Calculations on GaCuNiMn in F-43m with r2SCAN meta-GGA yield a log moment slope with log volume of 0.48 and a hydrostatic bulk modulus of 146 GPa. With r2SCAN meta-GGA, we obtain for SnIrSr2N in P4/mmm a colour CIELAB (L*) of 75, a colour CIELAB (a*) of 14, a colour CIELAB (b*) of 9 and a colour CIELAB (C*) of 17.